Simulation summary

Y2Co3Ge (No. 166), scandium substitutional on yttrium (Sc_Y), substitution level 1/8
functional: HSE06
density of states within about 0.4 eV of the Fermi level: 0.484 states/eV per atom

IrInO4 (001) surface (No. 13), film thickness 10.6 Å
functional: HSE06
remark: doubtful
calculated smallest direct gap: 0.452 eV

Ti2PtCuAl2 (No. 187)
functional: r2SCAN
calculated band gap: 0.0 eV

TiPt7 (100) surface (No. 139), film thickness 7.8 Å
functional: HSE06
density of states within about 0.2 eV of the Fermi level: 0.656 states/eV per atom

MgCd4O5 (No. 139)
functional: PBEsol
lowest optical phonon at the zone centre (negative if imaginary): 60.59 cm⁻¹

MgMoO4 (C2/c)
functional: r2SCAN+D3(BJ)
lattice constant a: 6.274 Å
lattice constant b: 12.06 Å
lattice constant c: 4.828 Å

VW4Si10 (Fmmm)
functional: r2SCAN+SOC
density of states within about 0.4 eV of the Fermi level: 0.217 states/eV per atom

CaIrNi (No. 12)
functional: PBEsol+DMFT
largest lasting moment of a d shell in the paramagnet: 0.148 μB
largest instantaneous moment of a d shell: 0.993 μB

In2Ga3Al3Sb8 (No. 1), neutral antisite indium on the aluminum sublattice (In_Al) (site 2 of 3), pure-element reservoirs, 32-atom supercell
functional: TM
remark: doubtful: it includes the strain energy of another functional's geometry
defect formation energy: 0.0 eV

Hf4NbS10 (C2/m), sheet, 2 layers
functional: HSE12s
density of states within about 0.2 eV of the Fermi level: 0.176 states/eV per atom

CsNa2CuS2 (I4/mmm)
functional: PBEsol
remark: without LO-TO splitting
top optical phonon: 425 cm⁻¹

TaPtCuZn (F-43m), (110) surface, 17.4 Å film
functional: PET-MAD-S 1.6 (machine-learned potential)
surface energy: 1.9 J/m²

Ca3Ag7Zn2 (No. 166)
functional: r2SCAN
density of states within about 0.4 eV of the Fermi level: 0.450 states/eV per atom

MgZnSSe (No. 8), phosphorus substitutional on selenium (P_Se) (next to 4 Zn), 11.1% P substitution
functional: r2SCAN
largest spin moment on one atom: 0.254 μB

Pd3AuSb8 (0001) surface (No. 148), film thickness 3.8 Å
functional: PBEsol+DMFT
largest lasting moment of a d shell in the paramagnet: 0.015 μB
largest instantaneous moment of a d shell: 0.690 μB
mass enhancement of the quasiparticles: 1.002

CsBeBr3 (C2/m), Se substituting for Br (5-fold site), 1 in 24
functional: HSE06
calculated widest gap near the Fermi level: 3.064 eV
calculated gap between filled and empty levels: 1.769 eV
net spin moment of the cell: 1 μB
largest spin moment on one atom: 0.446 μB

Hf2VRh5 (No. 55), zirconium substitutional on hafnium (Zr_Hf), substitution level 1/8
functional: r2SCAN
lattice constant a: 5.504 Å
lattice constant b: 10.72 Å
lattice constant c: 4.134 Å
mean distance from the doped site to its 12 nearest neighbours: 2.827 Å
change in volume per atom: 0.170 %

GaAl7P3As5 (No. 6), neutral aluminum-site vacancy (V_Al) (site 6 of 7), pure-element reservoirs, 32-atom supercell
functional: MACE-MPA-0+D3(BJ) (machine-learned potential)
defect formation energy: 3.7 eV

MgVO3 (Cmcm), Ni substituting for V, 1 in 6
functional: r2SCAN
lattice constant a: 5.250 Å
lattice constant b: 10.09 Å
lattice constant c: 5.228 Å
mean distance from the doped site to its nearest neighbour: 1.739 Å
change in volume per atom: -0.098 %

NbFeP (010) surface (No. 62), film thickness 5.3 Å
functional: r2SCAN
remark: doubtful: it includes the strain energy of another functional's geometry
surface energy: 2.7 J/m²

RaAg2SnS4 (No. 23), neutral tin-site vacancy (V_Sn), 32-site supercell
functional: HSE06
remark: doubtful: the moment doesn't fit the electron count, so bands are partly filled on this k-mesh
calculated widest gap near the Fermi level: 1.034 eV
calculated gap between filled and empty levels: 0.000 eV
net spin moment of the cell: 3.75 μB
largest spin moment on one atom: 0.502 μB

LaScPt2Ge2 (P-3m1)
functional: PET-OMat-S (machine-learned potential)
volume: 20 Å³ per atom

Sc2InS (11-20) surface (No. 160), film thickness 5.3 Å
functional: r2SCAN+SOC
density of states within about 0.2 eV of the Fermi level: 0.751 states/eV per atom

GeC (P3m1), Sb substituting for Ge (site 5 of 5), 20% Sb
functional: r2SCAN
lattice constant a: 3.272 Å
lattice constant c: 15.11 Å
mean distance from the doped site to its 4 nearest neighbours: 2.439 Å
change in volume per atom: 17.47 %